Computed values

formula & space group & case & method & remark & result \\
\hline
β-Si3N4 & P63/m & Mg on Si's site next to interstitial H, net spin 1 μB at charge -2 and 0 μB at charge -3 & HSE06 & one charge is never the lowest (negative U); it has rearranged away from the named sites; the pair isn't bound at some charges; one vibration describes it poorly; from an extrapolated curve; such barriers missed their lab check, and real ones can be far lower & Eb,p (classical, CC diagram, q = -3 before capture) 1.37 eV \\
cubic Y2O3 & Ia-3 & vacancy on the yttrium sublattice, Y site, CN = 6 (O), d_avg = 2.28 Å, M = 1 μB (q = 0), 0 μB (q = -1) & r²SCAN & one charge is never the lowest (negative U); such barriers missed their lab check, and real ones can be far lower & classical activation energy for electron capture at charge 0, from the CC diagram 0.76 eV; Marcus barrier height for electron trapping at the defect with charge 0 1.01 eV \\
monoclinic HfO2 & P21/c & interstitial Fe, net spin 2 μB at charge 0 and 1 μB at charge -1 & DD-r2SCAN & a lower electronic state was found; such barriers missed their lab check, and real ones can be far lower & classical activation energy for electron capture at charge 0, from the CC diagram 0.02 eV; Marcus barrier height for electron trapping at the defect with charge 0 0.01 eV \\
rhombohedral LaAlO3 & R-3c & chromium dopant on an aluminum site, spin magnetic moments of 2 and 3 μB in charge states +1 and 0, respectively & DD-r2SCAN & the carrier changes its orbital on the way; from an extrapolated curve; such barriers missed their lab check, and real ones can be far lower & Eb,p (classical, CC diagram, q = 0 before capture) 0.08 eV \\
hexagonal La2O3 & - & nickel dopant on a lanthanum site, spin magnetic moments of 6 and 5 μB in charge states +3 and +2, respectively & r²SCAN & the same atoms are lower as another defect; the spin is unsure; one charge would lose its carrier to a band; the host also self-traps holes; from an extrapolated curve; such barriers missed their lab check, and real ones can be far lower & Eb,p (classical, CC diagram, q = +2 before capture) 0.21 eV; Marcus hole-capture barrier, q = +2 0.21 eV \\
m-ZrO2 & - & lead dopant on a zirconium site, spin magnetic moments of 1 and 0 μB in charge states +1 and 0, respectively & DD-r2SCAN & from an extrapolated curve; such barriers missed their lab check, and real ones can be far lower & classical activation energy for electron capture at charge +1, from the CC diagram 2.13 eV \\
zinc-blende SiC & - & manganese dopant on a silicon site, spin magnetic moments of 4 and 5 μB in charge states -1 and -2, respectively & HSE06 & such barriers missed their lab check, and real ones can be far lower & classical activation energy for electron capture at charge -1, from the CC diagram 0.05 eV; Marcus barrier height for electron trapping at the defect with charge -1 0.05 eV; Marcus hole-capture barrier, q = -2 2.30 eV \\
Si2N2O & Cmc21 & O on N's site, net spin 1 μB at charge -2 and 0 μB at charge -3 & HSE06 & one charge is never the lowest (negative U); one vibration describes it poorly; such barriers missed their lab check, and real ones can be far lower & classical activation energy for electron capture at charge -2, from the CC diagram 0.20 eV; Marcus barrier height for electron trapping at the defect with charge -2 0.13 eV \\
alpha-quartz SiO2 & - & lithium in an interstitial position neighboring a sulfur dopant on an oxygen site, spin magnetic moments of 0 and 1 μB in charge states +1 and 0, respectively & r²SCAN & a lower electronic state was found; one charge is never the lowest (negative U); the pair isn't bound at some charges; one vibration describes it poorly; such barriers missed their lab check, and real ones can be far lower & Eb,p (classical, CC diagram, q = 0 before capture) 0.90 eV \\
ordered Hf0.5Zr0.5O2 & Pc & nitrogen dopant on an oxygen site, O site, 1 Hf + 2 Zr neighbours at a mean 2.11 Å, net moment 0 μB at charge +3 and 1 μB at charge +2, metastable form at charge +2 & DD-r2SCAN & it has rearranged away from the named sites; a lower electronic state was found; the carrier changes its orbital on the way; one vibration describes it poorly; the host also self-traps holes; such barriers missed their lab check, and real ones can be far lower & Eb,p (classical, CC diagram, q = +2 before capture) 0.11 eV; Marcus hole-capture barrier, q = +2 0.11 eV \\
BN & F-43m & Mn on B's site, net spin 2 μB at charge +2 and 1 μB at charge +1 & HISS & such barriers missed their lab check, and real ones can be far lower & Eb,p (classical, CC diagram, q = +1 before capture) 0.00 eV; Marcus hole-capture barrier, q = +1 0.00 eV \\
zinc-blende GaSb & - & titanium dopant on a gallium site, spin magnetic moments of 1 and 2 μB in charge states 0 and -1, respectively & DD-r2SCAN & from an extrapolated curve; such barriers missed their lab check, and real ones can be far lower & Eb,p (classical, CC diagram, q = -1 before capture) 0.93 eV \\
monoclinic InGaZnO4 & P2/m & nitrogen dopant on an oxygen site neighboring a lithium dopant on a zinc site, cations ordered, O site, first shell of 2 Ga + 2 Zn with mean distance 2.03 Å, m_tot = 0 μB at q = 0 and 1 μB at q = -1, metastable (not lowest-energy) state at q = 0 & HSE06 & one charge is never the lowest (negative U); a lower electronic state was found; such barriers missed their lab check, and real ones can be far lower & classical activation energy for electron capture at charge 0, from the CC diagram 0.99 eV; Marcus barrier height for electron trapping at the defect with charge 0 1.48 eV; Eb,p (classical, CC diagram, q = -1 before capture) 0.06 eV; Marcus hole-capture barrier, q = -1 0.07 eV \\
wurtzite ZnO & - & carbon dopant on an oxygen site, spin magnetic moments of 0 and 1 μB in charge states +4 and +3, respectively & r²SCAN & the same atoms are lower as another defect; one charge is never the lowest (negative U); an unsure charge correction; such barriers missed their lab check, and real ones can be far lower & Eb,p (classical, CC diagram, q = +3 before capture) 0.14 eV \\
beta-Ga2O3 & C2/m & Li on Ga's site next to a vacancy of O, on the Ga site with 6 O neighbours at a mean 2.00 Å and the O site with 3 Ga neighbours at a mean 1.87 Å, net spin 1 μB at charge -1 and 0 μB at charge -2, in a metastable form at charge -1 & HISS & one charge is never the lowest (negative U); the host also self-traps holes; such barriers missed their lab check, and real ones can be far lower & Eb,p (classical, CC diagram, q = -2 before capture) 0.88 eV; Marcus hole-capture barrier, q = -2 0.49 eV \\
wurtzite AlN & - & tungsten dopant on an aluminum site, spin magnetic moments of 1 and 2 μB in charge states +2 and +1, respectively & HSE06 & from an extrapolated curve; such barriers missed their lab check, and real ones can be far lower & Eb,p (classical, CC diagram, q = +1 before capture) 0.73 eV \\
α-Al2O3 & R-3c & Hg on Al's site, net spin 1 μB at charge -2 and 0 μB at charge -3 & r²SCAN & such barriers missed their lab check, and real ones can be far lower & classical activation energy for electron capture at charge -2, from the CC diagram 0.10 eV; Marcus barrier height for electron trapping at the defect with charge -2 0.10 eV \\
rutile GeO2 & - & mercury dopant on a germanium site, spin magnetic moments of 1 and 2 μB in charge states +1 and 0, respectively & HSE06 & such barriers missed their lab check, and real ones can be far lower & classical activation energy for electron capture at charge +1, from the CC diagram 1.07 eV; Marcus barrier height for electron trapping at the defect with charge +1 1.53 eV; Eb,p (classical, CC diagram, q = 0 before capture) 0.03 eV; Marcus hole-capture barrier, q = 0 0.04 eV \\
rutile SnO2 & P4_2/mnm & silver dopant on a tin site, spin magnetic moments of 1 and 2 μB in charge states 0 and -1, respectively & DD-r2SCAN & from an extrapolated curve; such barriers missed their lab check, and real ones can be far lower & Eb,p (classical, CC diagram, q = -1 before capture) 0.35 eV \\
wurtzite GaN & - & vacancy on the gallium sublattice neighboring a germanium dopant on a gallium site, spin magnetic moments of 3 and 2 μB in charge states +1 and 0, respectively & HISS & the spin is unsure; from an extrapolated curve; such barriers missed their lab check, and real ones can be far lower & classical activation energy for electron capture at charge +1, from the CC diagram 1.30 eV \\
anatase TiO2 & I41/amd & vacancy of Ti, net spin 1 μB at charge -1 and 0 μB at charge -2, in a metastable form at charge -1 & DD-r2SCAN & one charge is never the lowest (negative U); the carrier changes its orbital on the way; the host also self-traps holes; from an extrapolated curve; such barriers missed their lab check, and real ones can be far lower & Eb,p (classical, CC diagram, q = -2 before capture) 0.02 eV \\
cubic C & Fd-3m & substitutional yttrium, spin magnetic moments of 1 and 0 μB in charge states +2 and +1, respectively & HSE06 & may be a broken-symmetry spin state; the spin is unsure; the carrier changes its orbital on the way; from an extrapolated curve; such barriers missed their lab check, and real ones can be far lower & Eb,p (classical, CC diagram, q = +1 before capture) 0.02 eV \\
cubic InP & F-43m & silver dopant on an indium site, spin magnetic moments of 1 and 0 μB in charge states -1 and -2, respectively & DD-r2SCAN & from an extrapolated curve; such barriers missed their lab check, and real ones can be far lower & Eb,p (classical, CC diagram, q = -2 before capture) 0.87 eV \\
cubic ZnTe & F-43m & tin dopant on a zinc site, spin magnetic moments of 0 and 1 μB in charge states +2 and +1, respectively & r²SCAN & from an extrapolated curve; such barriers missed their lab check, and real ones can be far lower & classical activation energy for electron capture at charge +2, from the CC diagram 0.99 eV \\
cubic In2O3 & - & vacancy on the oxygen sublattice neighboring a vacancy on the indium sublattice, In site, CN = 6 (O), d_avg = 2.19 Å, M = 1 μB (q = +2), 0 μB (q = +1) & HSE06 & one charge is never the lowest (negative U); a lower electronic state was found; such barriers missed their lab check, and real ones can be far lower & classical activation energy for electron capture at charge +2, from the CC diagram 0.04 eV; Marcus barrier height for electron trapping at the defect with charge +2 0.03 eV \\